{"compound": "CO on fluorinated MgO(111) exposing 13.1 bridging F per 100 Å²", "system": "intact molecule, surface coverage 1.09 nm^-2", "method": "r2SCAN+rVV10", "Bader charge on the adsorbate (net, positive for electron loss) [e]": 0.00, "vacuum level shift upon adsorption [eV]": 0.00}
{"compound": "W(CO)6 on the bare titanium (0001) surface", "system": "intact molecule, surface coverage 0.84 nm^-2", "method": "r2SCAN+rVV10", "remark": "may include a change of the slab's magnetic state; the slab's magnetism is unchecked; the slab's magnetism is probably much exaggerated; some Bader basins are ill defined", "Bader charge on the adsorbate (net, positive for electron loss) [e]": -6.81}
{"compound": "Zr(NEtMe)4 adsorbed on bare rutile SnO2(110)", "system": "intact molecule, surface coverage 0.58 nm^-2", "method": "r2SCAN+rVV10", "remark": "the gap nearly closes, so it's sensitive to the cell and method; at best metastable, as a reacted form is lower in r2SCAN+rVV10", "Bader charge on the adsorbate (net, positive for electron loss) [e]": 0.94, "vacuum level shift upon adsorption [eV]": -2.51, "adsorbate magnetic moment, Hirshfeld spin analysis, magnitude [μB]": 0.91}
{"compound": "N atom adsorbed on Ru(0001) at a CO precoverage of 9.8 nm⁻²", "system": "supercell area of 1.02 nm²", "method": "rev-vdW-DF2", "Bader charge on the adsorbate (net) [e]": -0.82, "work function shift upon adsorption [eV]": -0.08, "highest harmonic vibrational frequency of the adsorbate [cm⁻¹]": 536}
{"compound": "Mo(N(CH3)2)4 adsorbed on Mo(110) precovered with 5.7 CH3 per nm²", "system": "supercell area of 1.75 nm²", "method": "rev-vdW-DF2", "Bader charge on the adsorbate (net) [e]": -0.66, "work function shift upon adsorption [eV]": -0.20, "highest harmonic vibrational frequency of the adsorbate [cm⁻¹]": 3153}
{"compound": "Ru(C6H6)(chd) adsorbed on Al-terminated RuAl(100) precovered with 14.9 Al per nm²", "system": "1.61 nm² cell, chd: 1,3-cyclohexadiene", "method": "rev-vdW-DF2", "remark": "the layer is metastable", "Bader charge on the adsorbate (net) [e]": -0.12, "work function shift upon adsorption [eV]": -0.23, "highest harmonic vibrational frequency of the adsorbate [cm⁻¹]": 3102}
{"compound": "EtOH adsorbed on fluorinated wurtzite ZnO(0001), with 5.6 bridging F per nm²", "system": "intact molecule, surface coverage 0.92 nm^-2", "method": "r2SCAN+rVV10", "remark": "the slab has an unscreened polarization field; a bond of the surface opens", "Bader charge on the adsorbate (net, positive for electron loss) [e]": 0.06, "vacuum level shift upon adsorption [eV]": -0.28}
{"compound": "hydrogen atom adsorbed on Al/Rh-terminated RhAl (110) with Al precoverage of 15.8 per nm²", "system": "supercell area of 1.01 nm²", "method": "rev-vdW-DF2", "remark": "the surface itself rearranges", "Bader charge on the adsorbate (net) [e]": -0.70, "work function shift upon adsorption [eV]": 0.35, "highest harmonic vibrational frequency of the adsorbate [cm⁻¹]": 1767}
{"compound": "one more H atom on NiAl(110) with Al/Ni termination and 11.0 H per nm² already adsorbed", "system": "supercell area of 1.64 nm²", "method": "rev-vdW-DF2", "Bader charge on the adsorbate (net) [e]": -0.49, "work function shift upon adsorption [eV]": 0.01, "highest harmonic vibrational frequency of the adsorbate [cm⁻¹]": 1071}
{"compound": "CH4 adsorbed on InP(100)-(2×2), ending in P dimers with one H each", "system": "coverage 0.72 per nm², intact", "method": "r2SCAN+rVV10", "Bader charge on the adsorbate (net, positive for electron loss) [e]": -0.02, "vacuum level shift upon adsorption [eV]": -0.07}
{"compound": "HI adsorbed on Ir(111) precovered with 5.8 I per nm²", "system": "1.03 nm² cell", "method": "rev-vdW-DF2", "Bader charge on the adsorbate (net) [e]": -0.34, "work function shift upon adsorption [eV]": 0.60, "highest harmonic vibrational frequency of the adsorbate [cm⁻¹]": 1223}
{"compound": "SiCl4 on Si-terminated NbSi2(10-12) with 9.1 Cl atoms per nm² preadsorbed", "system": "supercell area of 1.53 nm²", "method": "rev-vdW-DF2", "remark": "the surface itself rearranges; the layer rearranges into a lower form than its reference; the layer has a lower arrangement that the search missed; the search may have missed a lower arrangement of the layer; may include a further rebuilding of the surface", "Bader charge on the adsorbate (net) [e]": 0.01, "work function shift upon adsorption [eV]": -0.03, "highest harmonic vibrational frequency of the adsorbate [cm⁻¹]": 593}
{"compound": "CHCCHCC adsorbed on Al/Co-terminated CoAl(110) precovered with 3.3 I per nm²", "system": "0.91 nm² cell", "method": "rev-vdW-DF2", "Bader charge on the adsorbate (net) [e]": -2.08, "work function shift upon adsorption [eV]": -0.08, "highest harmonic vibrational frequency of the adsorbate [cm⁻¹]": 3030}
{"compound": "trisilylamine adsorbed on clean Ni(111)", "system": "intact molecule, surface coverage 1.20 nm^-2", "method": "r2SCAN+rVV10", "remark": "at best metastable, as a reacted form is lower in r2SCAN+rVV10", "Bader charge on the adsorbate (net, positive for electron loss) [e]": 0.13, "Δφ upon adsorption [eV]": -0.63, "adsorbate magnetic moment, Hirshfeld spin analysis, magnitude [μB]": 0.09}
{"compound": "SiH2(NEt2)2 adsorbed on bare GaAs(110)", "system": "intact molecule, surface coverage 0.55 nm^-2", "method": "r2SCAN+rVV10", "Bader charge on the adsorbate (net, positive for electron loss) [e]": 0.05, "vacuum level shift upon adsorption [eV]": -0.87}
{"compound": "SiMe2(NMe2)2 adsorbed on fluorinated rutile TiO2(110), with 5.2 terminal F and 5.2 bridging F per nm²", "system": "intact molecule, surface coverage 0.87 nm^-2", "method": "r2SCAN+rVV10", "remark": "the gap nearly closes, so it's sensitive to the cell and method; the surface is metastable, as it has a lower form", "Bader charge on the adsorbate (net, positive for electron loss) [e]": 0.73, "vacuum level shift upon adsorption [eV]": -2.45, "adsorbate magnetic moment, Hirshfeld spin analysis, magnitude [μB]": 0.71}